Simulation summary

Compound  Space group  System  Theory  Remark  Result
TaN  P-6m2  WC-type structure, under a constant hydrostatic tension of 2 GPa, in shear on (0001) along [1-100], other stresses relaxed, stress and strain counted from the hydrostatic state  r²SCAN  -  strain enthalpy at 15.8% shear strain 180.2 meV atom⁻¹; strain enthalpy at 17.5% shear strain 211.7 meV atom⁻¹; strain enthalpy at 21% shear strain 271.4 meV atom⁻¹
gas-phase dissociative electron attachment e⁻ + SeEtF → SeEt + F⁻  -  -  PBE0-D3(BJ)//ωB97X-D3(BJ)  not checked against measurements  0 K thermochemical threshold energy 0.18 eV
amorphous InGaZnO4 (cooled at 270 K/ps)  -  Zn atom (bonded to 4 O; 3.84 Å from the defect) at an O vacancy (charge +2; the missing O was bonded to 2 In and 1 Zn; nearest metals Zn at 2.0 Å, In at 2.5 Å, In at 2.6 Å, Zn at 2.8 Å and Zn at 3.0 Å)  r²SCAN  not checked against measurements; a learned potential made the glass; includes a lasting rearrangement of the glass; without the cell's charged background, about 0.2 eV higher per unit of positive charge; with the core hole its sign may differ  initial-state Zn 1s core-level binding energy shift relative to the Zn average in the defect-free film 0.20 eV; ΔEB(Zn 1s, initial state) with respect to the same site in the defect-free cell 0.13 eV
polar orthorhombic (Pca21) ZrO2 with Ce on 6.25% of the cation sites  -  (111) film at 0% biaxial strain, one quasi-random Zr30Ce2O64 cell, uniform polarization reversal with the polar and spacer layers swapping roles  r²SCAN  not checked against measurements  activation barrier for ferroelectric switching 31.5 meV per formula unit; energy offset of the reversed-polarization state from the starting state, without dopant migration 0.0 meV per formula unit; half of the polarisation reversal 2P_s along the c-axis 48.6 μC/cm²
polar orthorhombic (Pca21) ZrO2 with Ca on 3.12% of the cation sites and Ta on 6.25% of the cation sites  -  stress-free, one quasi-random Zr29Ta2CaO64 cell, uniform polarization reversal with the polar and spacer layers swapping roles  r2SCAN+rVV10  this method missed its lab check; another path to the same state is lower; real films switch at far lower fields  homogeneous-switching coercive field from the path's steepest slope, forward 13.3 MV/cm; intrinsic coercive field from max. dE/dP along the path, backward switching 13.4 MV/cm
gaseous CH3N(CH)CH3  -  -  ωB97M-V//ωB97X-D3(BJ)  not checked against measurements  adiabatic ionization potential 7.53 eV
double-layer α-In2Se3 with an AbBcA lower layer (4-fold side down) and a BaCcB upper layer (4-fold side up)  -  under a vertical pressure of 0.5 GPa, sites lettered from the bottom, anions in capitals  optB86b-vdW  not checked against measurements; a layer's own planes slip at some shifts, so it may keep its form only by symmetry  electrostatic potential difference (vacuum above minus vacuum below) 36.0 mV; in-plane rigid-layer mode frequency 14.5 cm-1; interlayer breathing mode frequency in the rigid-layer approximation 24.9 cm-1; site-averaged interlayer electrostatic potential difference φ_upper − φ_lower 36.3 mV
SiH2I2 adsorbed on Si(100)-(2×1) with one OH and one H per dimer, all OH on the same side of the row  -  coverage 0.85 per nm², intact  r2SCAN+rVV10  -  substrate deformation energy E_def,sub 0.04 eV; deformation energy of the adsorbate 0.02 eV; adsorbate-surface interaction energy E_int at the adsorbed geometry -0.57 eV; E_ads,nl (nonlocal dispersion part of the adsorption energy) -0.29 eV; change in vibrational zero-point energy (ZPE) due to adsorption 0.02 eV; highest harmonic vibrational frequency of the adsorbate 2283 cm-1
single Ta atom on a freestanding h-BN sheet, one layer thick, with one N atom removed  -  -  rev-vdW-DF2 on r2SCAN+rVV10 geometries  the same calculation in r2SCAN+rVV10 missed its lab check  energy at the top of the pass-through barrier, relative to the atom far from the sheet -2.86 eV; ΔETS for passing through the sheet (ref. adatom on pristine sheet) -2.19 eV
sinoite (Si2ON2)  -  Au at the Si position, with the pure elements as reservoirs  r2SCAN with HSE06 band edges  not converged with the cell's size; not checked against measurements  formation energy (EF = Eg/2) 9.59 eV; stable charge state q at midgap EF -1 e
amorphous indium zinc oxide with an atomic In:Zn ratio of 1:5  -  H atom (neighbours Zn at 1.66 Å (which has 3 O), Zn at 1.81 Å (3 O); nearest O at 2.73 and 2.86 Å) at an O vacancy holding one H (charge +1; as H on metal; the missing O was bonded to 4 Zn; nearest metals Zn at 2.0 Å, Zn at 2.1 Å, Zn at 2.2 Å, Zn at 2.6 Å and Zn at 3.6 Å)  LAK on r2SCAN geometries  such values missed their lab check, which had only other elements; a learned potential made the glass; includes a lasting rearrangement of the glass  NQCC C_Q for ²H 0.057 MHz; ηQ 0.43
wurtzite Al0.67Sc0.33N in which Be replaces 4.17% of the cations and O replaces 4.17% of the anions  -  stress-free, one quasi-random Al30Sc16Be2N46O2 cell, single domain  GGA-PBEsol  not checked against measurements  elastic constant C11 279 GPa; elastic constant C12 139 GPa; elastic constant C13 124 GPa; elastic constant C33 178 GPa; elastic constant C44 95 GPa
gas-phase dissociative electron attachment e⁻ + YHEt2 → YEt2 + H⁻  -  -  ωB97M-V//ωB97X-D3(BJ)  not checked against measurements  0 K thermochemical threshold energy 2.47 eV
amorphous In-Ga-Zn oxide (In:Ga:Zn = 4:2:3)  -  O atom (bonded to 1 In, 1 Ga and 1 Zn at 1.80 to 2.12 Å), defect-free, quenched sample 6  LAK on r2SCAN geometries  such values missed their lab check; a learned potential made the glass  nuclear quadrupole coupling constant C_Q of ¹⁷O 3.59 MHz
B2 MgTl  Pm-3m  r2SCAN structure  LAK  -  vF (Fermi-surface average) 15.5 ×10⁵ m/s
ZnSe  F-43m  90° partial dislocation of Shockley type, Burgers vector 1/6⟨112⟩, line along ⟨110⟩, glide plane (111), core structure: glide set, unreconstructed, dipole array with cores 19 Å apart  r²SCAN  not checked against measurements  smallest bond angle in the zinc-core dislocation structure 89 degrees; max. bond angle, Zn dislocation core 121 degrees; minimum Voronoi atomic volume deviation from the bulk value in the Zn dislocation core -3.9 %; maximum change in atomic Voronoi volume relative to bulk at the Zn core 13.4 %